DFT results

| Crystal | Space group | Functional | Result |
|---|---|---|---|
| francium chromium fluoride (FrCrF6) | #12 | r²SCAN+U shifted to the HSE06 gap | absorption threshold for vertical transitions at α = 1 μm⁻¹ 2.93 eV; theoretical E_onset − Eg 0.02 eV; absorption threshold for vertical transitions at α = 10 μm⁻¹ 4.64 eV; direct optical absorption coefficient α at λ = 589 nm 0.00 per μm; ideal solar conversion efficiency of a 0.5 micron thick PV cell without phonon-assisted absorption 2.0 % |
| C6H16FeN2O6P2 | #2 | r²SCAN+rVV10 | effective electron mass at 3° to the [1−10] direction 16 m0 |
| cerium nickel ruthenium germanide (CeNiRuGe2) | #129 | DFT-r2SCAN | Ru NQCC (absolute value) 92.5 MHz; highest-frequency Ru NQR line 27.7 MHz |
| NaRaY(BO3)2 | R-3 | DFT-r2SCAN | minimum boron–oxygen bond distance d_min 1.37 Å; minimum yttrium–oxygen bond distance d_min 2.23 Å; minimum sodium–oxygen bond distance d_min 2.38 Å; minimum radium–oxygen bond distance d_min 2.88 Å |
| CaH4C4O6 | #20 | DFT-r2SCAN | Vzz at the Ca nucleus -2.74 ×10²¹ V/m²; asymmetry parameter of the electric field gradient at Ca 0.14; Ca NQCC (absolute value) 2.70 MHz; highest-frequency Ca NQR line 0.578 MHz |
| Ca-Ir-Pt-Zn compound Ca2IrPtZn | #44 | DFT-r2SCAN | mean Bader basin volume V_Bader of Ca 13.6 Å^3; mean Bader basin volume V_Bader of Ir 28.9 Å^3; mean Bader basin volume V_Bader of Pt 28.7 Å^3; mean Bader basin volume V_Bader of Zn 17.6 Å^3 |
| La-Pd-In compound LaPd4In6 | #187 | DFT-r2SCAN | imaginary part of the interband dielectric function at 0.5 eV 98; imaginary part of the interband dielectric function at 0.75 eV 62; imaginary part of the interband dielectric function at 1 eV 44; imaginary part of the interband dielectric function at 1.25 eV 35; imaginary part of the interband dielectric function at 1.5 eV 24; imaginary part of the interband dielectric function at 2 eV 15 |
| Ni-Pt compound Ni2Pt7 | #162 | DFT-r2SCAN | ⟨q_Bader⟩(Ni) 0.58 e; ⟨q_Bader⟩(Pt) -0.17 e |